DFT results

Crystal & Space group & Case & Method & Remark & ⁹¹Zr anisotropic hyperfine coupling constant b (A∥ = a + 2b) [MHz] \\
\hline
baddeleyite (ZrO₂) & - & Y on the Zr site neighboring C on the O site, charge +2, spin 1/2, on the O site with 3 Zr at a mean 2.09 Å, about C1 symmetry, nucleus: Zr with 7 O at 2.10 to 2.23 Å, 2.93 Å from the atom with the most spin & r²SCAN on HSE06 geometries & the isotropic part lacks core polarization; in a test radical the isotropic part was over 25% off the all-electron value & -2.15 \\
HfZrO₄ & Pc, #7 & Y on the Hf site neighboring Ti on the Hf site, polar orthorhombic phase, Hf and Zr in alternate (001) planes, charge 0, spin 1/2, about C1 symmetry, nucleus: Zr with 7 O at 2.03 to 2.25 Å, 3.18 Å from the atom with the most spin & PBEsol on HSE06 geometries & hardly checked against measurements for such a metal; a lower, rearranged state exists; the isotropic part lacks core polarization & -0.41 \\